Calculated properties

## 3-hexyne adsorbed on amorphous Si2N2O with 1.7 NH2, 3.4 OH and 3.4 NH per nm², adsorbed without dissociation, 0.85/nm²
r2SCAN+rVV10 results
remark: one small patch, and a learned potential made the glass; the surface is metastable, as it has a lower form
surface deformation energy: 0.06 eV
molecular deformation energy on adsorption: 0.01 eV
ΔE_int of the deformed adsorbate and slab: -0.81 eV
nonlocal dispersion contribution to the adsorption energy: -0.37 eV

## diamond-cubic Ge (Fd-3m), C(Ge)-H(i) associate, total spin moment of 1 μB in the 0 charge state and 0 μB in the -1 charge state, with a metastable structure in the 0 charge state
DD-r2SCAN results
remark: it has rearranged away from the named sites; from an extrapolated curve; such barriers missed their lab check, and real ones can be far lower
classical barrier for electron capture at charge state 0 (configuration-coordinate diagram): 0.06 eV
electron capture barrier from Marcus theory (initial charge state 0): 0.11 eV
classical thermal barrier for hole capture from the 1D configuration-coordinate model, starting charge state -1: 0.02 eV
E_b (Marcus), hole capture, q = -1: 0.03 eV

## Ru(0001) with 1 ML of H in fcc sites, O atom (in C4H10AlO; bonded to C and Al, and to Ru of the surface) of reacted AlMe2(OiPr) (split into C4H10AlO (on Ru) and CH4 (with H from the slab, with no bond to the surface)), adsorption density 0.99 nm⁻²
RPBE ΔSCF on r2SCAN+rVV10 geometries results
remark: its lab check passed, but had no case like this; other products may be lower
O 1s XPS peak position on a Fermi-referenced binding-energy scale calibrated with one measured line: 530.72 eV

## acid hydrolysis of the Si–N bond in the silicon nitride cluster model Si(NH2)2(OH)-NHSiH3 by H3O⁺ in aqueous solution, no further explicit waters, etchant at 1 mol/L, an alternative to the lowest path found, associative path
ωB97M-V/C-PCM//B3LYP-D4 results
remark: this method missed its lab check; with so few waters the separated reactants lie too high, so the etchant seems too reactive; ωB97M-V's Si-N barriers are far below those from measured etch rates
Δ‡G at 25 °C (greatest increase from the reactants or any preceding local minimum): 128.3 kJ mol⁻¹

## RhAl film grown by thermal ALD from sequential RhF6 and AlH(CH3)2 exposures, in that order, on Al/Rh-terminated RhAl(110), doses: 10 Pa for 2 s then 100 Pa for 10 s, with 5 s purges
a mean-field microkinetic model on RPBE//rev-vdW-DF2 (worse than guessing on published processes) results
remark: this model missed its lab check; saturation is unsure, as dense layers rebuild the surface; self-limited growth, off the film's composition
net Al atom uptake per ALD cycle at 100 °C: 0.00 atoms/nm²
net Rh atom uptake per ALD cycle at 100 °C: 2.0 atoms/nm²
net Al atom uptake per ALD cycle at 200 °C: 0.00 atoms/nm²
net Rh atom uptake per ALD cycle at 200 °C: 3.1 atoms/nm²

## amorphous oxide with a metal composition of In:Ga:Zn = 1:3:2, O atom (bonded to 2 In, 1 Ga and 1 Zn; 3.24 Å from the defect) at an O vacancy holding one H (charge +1; as H on metal; the missing O was bonded to 2 In, 1 Ga and 1 Zn; nearest metals Ga at 1.7 Å, In at 2.1 Å, In at 2.6 Å, Zn at 2.6 Å and Ga at 3.7 Å)
DFT-r2SCAN results
remark: such values missed their lab check; a learned potential made the glass
¹⁷O NMR quadrupolar coupling parameter C_Q: -2.91 MHz
asymmetry parameter of the nuclear quadrupole interaction: 0.20

## gas-phase reaction Mo(NMe2)5 → MoH(NMe2)4 + MeN=CH2
ωB97M(2)//PBE0-D3(BJ) results
remark: not checked against measurements
heat of reaction at 298 K (ΔH, negative if exothermic): 132.7 kJ mol⁻¹

## a-InGaZnO4 (cooling rate 270 K/ps), Zn atom (bonded to 3 O; to 4 O without the defect; 2.43 Å from the defect) at an O vacancy holding one H (charge -1; as H on metal; the missing O was bonded to 1 In, 1 Ga and 2 Zn; nearest metals Ga at 1.9 Å, Zn at 2.4 Å, Zn at 2.5 Å, In at 2.9 Å and Ga at 3.4 Å)
HSE06 on r2SCAN geometries results
remark: such values missed their lab check; a learned potential made the glass; it may ionize in a larger cell; metals trap two of the electrons, and in HSE06 such forms are almost never as stable as charge +1
QCC C_Q for Zn-67: 60.1 MHz

## Mg atom dissolved interstitially in amorphous InGaZnO4, charge q = +2, average of all cells
r2SCAN+rVV10 on r2SCAN geometries results
remark: not checked against measurements; a learned potential made the glass
overall barrier to travel 10 Å from the most stable position: 2.42 eV

## a 5-atom Ir cluster on bare RuAl(110), lowest form found, unreacted with the surface
DFT-PBEsol results
remark: the same calculation in r2SCAN+rVV10 missed its lab check; a larger cell may hold a lower, longer shape
E_b/n relative to isolated adatoms (positive = attractive): 0.60 eV
energy to remove one atom from the cluster as an isolated adatom: 0.94 eV
E/atom above the bulk metal: 0.88 eV
energy released per atom on forming the adsorbed cluster from free gas-phase atoms (positive if exothermic): 7.49 eV
binding energy relative to separate adsorbed clusters of 3 and 2 atoms (positive if bound): 0.86 eV

## α-GaN, Ru(Ga) defect
DD-RSH-CAM results
remark: less sure for a partly filled d or f shell; a lower state may be missing
E(+2/+1) - E_VBM: 0.75 eV
E_CBM - E(+2/+1): 2.88 eV

## Ru substituting for Cu at the (101)[010] symmetric tilt grain boundary in θ-CuAl2, 4.34 solute atoms per nm²
r2SCAN + Landauer transport results
remark: this method missed its lab check on pure metals' clean boundaries; a lower structure of the clean boundary exists; may not be converged
additional specific resistance due to the solute: 0.794 fΩ m²
RA product: 1.46 fΩ m²
R̄: 58.8 %
specific Landauer conductance (per unit area): 0.4023 ×10¹⁵ S/m²

## Cl on O's site in amorphous Ga-Zn oxide (Ga:Zn = 1:1), at an O site originally bonded to Ga at 1.84 Å, Ga at 1.89 Å, Zn at 1.91 Å
DFT-r2SCAN results
remark: a learned potential made the glass; not checked against measurements; one site in one model
reaction energy for filling the oxygen vacancy with ½Cl2 (charge state 0 → +1, Fermi level at the CBM, negative if favorable): -1.71 eV
reaction energy for filling the oxygen vacancy with ½Cl2 (charge state +2 → +1, Fermi level at the CBM, negative if favorable): -2.57 eV

## amorphous In-Ga-Zn oxide (In:Ga:Zn = 1:4:1), O atom (bonded to 2 Ga and 2 Zn; 3.61 Å from the defect) at interstitial H (charge -1; as H on metal; nearest metals Ga at 1.6 Å, Ga at 2.9 Å, Ga at 3.1 Å, In at 3.2 Å and In at 3.2 Å)
HSE06 on r2SCAN geometries results
remark: such values missed their lab check; a learned potential made the glass; usually not the lowest form at this charge; includes a lasting rearrangement of the glass
¹⁷O NMR quadrupolar coupling parameter C_Q: -2.54 MHz

## W(110) (clean surface), reaction HfCl4 → HfCl3* + Cl* at a full inhibitor layer of benzaldehyde (bound by benzaldehyde → C7H5O* + ½ H2; 2.0 per nm²), 1.48 nm² surface unit cell, gas-phase pressure of 10 Pa
transition-state theory on optB88-vdW//r2SCAN+rVV10 results
remark: not checked against measurements; from a constrained structure, not a true saddle; the inhibitors move aside, over an unknown barrier; the product can fall back, so it assumes a further step that takes 1 s; with estimated vibrations
log10 of the net turnover frequency in s⁻¹ at 150 °C, neglecting competing reactions: 0.5
log10 of the net turnover frequency in s⁻¹ at 250 °C, neglecting competing reactions: -1.7
log10 of the net turnover frequency in s⁻¹ at 350 °C, neglecting competing reactions: -3.7

## an O vacancy near the interface of amorphous Hf0.5Zr0.5O2 on amorphous SiO2, 1.2 Å into the amorphous Hf0.5Zr0.5O2 from interface 1, total charge +1, reaction: H in the O vacancy → the vacancy + H on a nearby anion
HISS results
remark: one path at one site in one model; not checked against measurements
forward barrier height: 3.08 eV
back-reaction barrier, E_b,rev: 0.56 eV
energy of reaction (final minus initial state): 2.52 eV

## monoclinic (P21/c) HfO2 with Ce on 6.25% of the cation sites, clamped to the polar phase's (111) plane at -1% biaxial strain, in its own lowest orientation, one quasi-random Hf30Ce2O64 cell
DFT-r2SCAN results
remark: not checked against measurements; the monoclinic phase is strongly distorted
⟨ε^S⟩, static relative permittivity: 26.0
low-frequency clamped dielectric constant normal to the film, long axis at about 55° and twofold axis at about 55° to the normal, normal within its acute angle: 23.2
ε_∞ (mean): 4.67
smallest principal component of the clamped static dielectric tensor: 16.2
intermediate principal value of the clamped static dielectric tensor: 23.7
largest principal static relative permittivity ε^S: 38.0

## MoCl3* dissociation to MoCl2* + Cl* over the hexagonal MoSi2(10-11) surface with Si termination
RPBE//rev-vdW-DF2 results
remark: this method puts whole depositions too far uphill; the surface itself rearranges; a bond is so stretched that an adsorbate may be little more than its pieces
reaction energy for separately adsorbed reactants and products: -0.80 eV

## RhI* → Rh* + I* step on Si-terminated RhSi(011), a MnP-type structure indexed with b < a < c
harmonic transition-state theory on optB88-vdW//rev-vdW-DF2 results
remark: the same calculation in rev-vdW-DF2 missed its lab check on barriers
log10 k_fwd (s⁻¹) at 200 °C: 6.9
log10 k_fwd (s⁻¹) at 300 °C: 8.0
log10 k_fwd (s⁻¹) at 400 °C: 8.6
log10(k_rev/s⁻¹) at 300 °C, per site at unit coverages: 13.1

## Si(CF3)2⁻ + CF3 dissociation channel of gas-phase Si(CF3)3⁻
ωB97M-V//ωB97X-D3(BJ) results
remark: not checked against measurements
dissociation energy at 0 K: 3.67 eV

## trigonal Te (P3121), interstitial Ti
DFT-HSE06 results
remark: this charge state isn't settled
r_min(Ti–Te), charge state q = +2: 2.81 Å
r_min(Ti–Te), charge state q = +1: 2.64 Å
r_min(Ti–Te), charge state q = -1: 2.65 Å

## bare Cu(111) slab, C atom (bonded to 3 H and C) of intact adsorbed acetic acid, adsorption density 1.14 nm⁻²
r2SCAN ΔSCF on r2SCAN+rVV10 geometries results
remark: the hole is probably overscreened in this small cell; a charge-transfer final state, so the main line may lie higher
C 1s XPS peak position on a Fermi-referenced binding-energy scale calibrated with one measured line: 286.27 eV

## gaseous Si(nPr)(OMe)2⁻, singlet, anion of: dimethoxo(propyl)silicon
ωB97X-D3(BJ) results
ZPE correction: 4.837 eV

## surface reaction cyclo[C(CH2CH3)(O)CHCHCHCHCH](a) → CH3CH2C(O)CHCHCHCHCH(a) on the Mo(110) facet
rev-vdW-DF2 results
remark: this method missed its lab check
activation energy from the adsorbed reactant: 0.44 eV